Ga1 In3 Rh3 [R-3m, No. 166] by r²SCAN -> reflectance at a wavelength of 450 nm 48 %, reflectance at a wavelength of 550 nm 54 %, reflectance at a wavelength of 633 nm 60 %, reflectance at a wavelength of 650 nm 61 %